a-SiOₓ (x = 1.5, Si₄₄O₆₆ model), reaction Si-Si + HF → Si-F + H-Si of one molecule with one Si-Si bond, at one 2.32 Å bond picked as typical, with the attacked Si bonded to 3 O and 1 Si, and the leaving Si to 2 O and 2 Si at angles of 97°, 109° and 130° to the bond, in the product / r2SCAN+rVV10 (remark: the glass is a bond-switching model) / Bader charge on the attacked Si atom 3.26 e / q_Bader(leaving Si) 2.12 e / Bader charge on the F atom of the molecule -0.86 e / Bader charge on the transferred H atom -0.65 e
reaction H2* → 2 H* on Al-terminated RuAl(100) precovered with 14.9 F per nm², 1.07 nm² cell / RPBE//rev-vdW-DF2 (remark: not checked against measurements; the surface itself rearranges) / reaction energy E_rxn, non-interacting separate adsorbates -0.42 eV
PtF₆* + H* → PtF₅* + HF* on the Si-terminated PtSi(011) surface (b < a < c) / r2SCAN+rVV10//rev-vdW-DF2 (remark: this method puts whole depositions too far uphill) / reaction energy E_rxn, non-interacting separate adsorbates -0.04 eV
SiH(NMe2)3 adsorbed on Ge(100)-(2×1), with one H on each dimer atom, coverage 0.78 per nm², intact / rev-vdW-DF2//r2SCAN+rVV10 (remark: not checked against measurements) / adsorption energy E_ads (negative = exothermic) -0.54 eV
nickel monoaluminide in Pm3̄m, crystal surface cut parallel to the (5 1̄ 1) plane, unreconstructed, vicinal to Al-ended (100), third lowest-energy edge termination in PBEsol at midway chemical potentials, whose least coordinated atom is Al with 4 neighbours, with 1 more Al atom per period than the crystal and its terraces would have / r2SCAN+rVV10 on rescaled PBEsol geometries (remark: not checked against measurements; run without spin, though a magnetic state lies lower) / electron work function 4.26 eV
4H-silicon carbide, B–N complex (B_C–N_C), in its lowest form at each charge / DD-r2SCAN (remark: not checked against measurements) / P_min (q = 0), lowest principal value of the elastic dipole tensor Pij (P > 0 for expansion) 2.6 eV / second-largest principal component of the elastic dipole tensor for charge state 0 (positive if the defect expands the lattice) 3.2 eV / largest principal value of the elastic dipole tensor in charge state 0 (positive for lattice expansion) 3.7 eV
magnesium–hafnium neutral-atom pair in isolation, lowest electronic state found, relative to the separate atoms / scalar-relativistic r2SCAN (remark: not checked against measurements) / E_int at R = 0.6 Å 681.3 eV / E_int at R = 0.7 Å 393.6 eV / E_int at R = 0.8 Å 243.4 eV
amorphous In-Ga-Zn oxide (In:Ga:Zn = 1:2:1), O atom (neighbours Zn at 1.95 Å (which has 4 O), Zn at 1.97 Å (5 O), In at 2.11 Å (5 O), Zn at 2.13 Å (4 O); 2.52 Å from the defect) at interstitial H (charge 0; as unbonded H; nearest metals Zn at 2.3 Å, Ga at 2.5 Å, Zn at 2.7 Å, Ga at 2.7 Å and In at 2.7 Å) / HSE06 on r2SCAN geometries (remark: a learned potential made the glass; this form is never the stable one in HSE06) / site-projected s spin magnetisation (PAW sphere) 0.002 electrons / p-electron spin moment of the atom within its PAW sphere 0.039 electrons
disilicon dinitride oxide in Cmc2₁, substitutional B on the Si site / DFT-HSE06 (remark: a lower state may be missing; a further charge may be stable; not checked against measurements) / highest stable defect charge state 1 e / lowest value of q among the stable charge states -1 e
single missing O atom in a stack of amorphous HfO₂ between two TaN(001) electrodes with 4.8 further O atoms per nm², 8.1 Å from the electrode's outer plane at interface 2, in the amorphous HfO2, at a site bonded to 3 Hf, 8.0×10¹³ per cm² / LAK (remark: one site in one model; only metastable here; includes a wider rearrangement of the stack; not checked against measurements) / E_f at the electrode's EF (O₂ molecule reference) 5.68 eV / scavenging energy for moving this site's O into an existing N vacancy in the electrode (negative = favourable) 4.05 eV / energy change on moving this site's O atom to the closer interface (negative if energetically favorable) 2.79 eV
B-substituted Mo(111) (one host atom replaced in the top layer) / RPBE on rescaled rev-vdW-DF2 geometries (remark: the same calculation in rev-vdW-DF2 missed its lab check on pure metals) / substitution energy E_sub with BH₃ gas minus 3/2 H₂ as the B reservoir and solid Mo as the Mo reservoir -0.94 eV / solute segregation energy (zero at the corresponding site 5.2 Å deep, negative where this site is more stable) -2.29 eV
Σ43 (335)[1-10] symmetric tilt grain boundary in bcc W / PBEsol + spin-orbit coupling + Landauer transport (remark: the same calculation in r2SCAN missed its lab check) / area-normalized resistance 1.24 fΩ m² / average probability of electron reflection 49.3 % / ballistic Landauer conductance per unit area 0.3977 ×10¹⁵ S/m²